When rhombohedral K₂O₆BrCl [R3m, no. 160] is calculated with LDA (remark: doubtful: it includes the strain energy of another functional's geometry), the mixing energy relative to KO₃Br and KO₃Cl in the R3m structure is 9.624 meV/atom.